DFT results

Mg2Be2S3Te (space group Pmmm); r²SCAN; density ρ 3.499 g/cc; avg. NN distance rNN 2.458 Å; unit-cell parameter a 3.517 Å; unit-cell parameter b 5.474 Å; c-axis lattice parameter 7.158 Å; mean distance d_avg of the 6 nearest atoms from the Be site 2.592 Å
ZrW2Se4Te2 (space group P3m1); rVV10; E_f -0.44 eV atom⁻¹
CoPt (space group Pmma), pressure: 20 GPa; PBEsol; net spin moment 1.12 μB/atom [observed: CoPt (tetragonal, P4/mmm) at ambient pressure: saturation moment per atom = 1.18 μB]
Ba2SrIn2As4 (space group C2/m); PET-OMat-S (machine-learned potential); compression modulus 34 GPa